Crystal	Space group	Case	Functional	Directionally averaged hole effective mass (harmonic mean) [m_e]	Strain energy [meV/atom]	Mean in-plane stress σ∥ (positive = tensile) [GPa]
monoclinic AlGaN2	#8	(001)-plane biaxial strain: -2%	GGA-PBE	0.601	10.55	-7.624